Crystal; Space group; Theory; Excess of the least direct gap over the band gap by DD-r2SCANH [eV]
gamma-SeO2; Pmc21; DD-r2SCANH with spin-orbit coupling; 0.16
SnIn2ZnP4; I-42m, no. 121; DD-r2SCANH with spin-orbit coupling; 0.00
Re2KCs3N6; Cm, no. 8; DD-r2SCANH with spin-orbit coupling; 0.07
Ta2CdN4; Fd-3m, no. 227; DD-r2SCANH with spin-orbit coupling; 0.00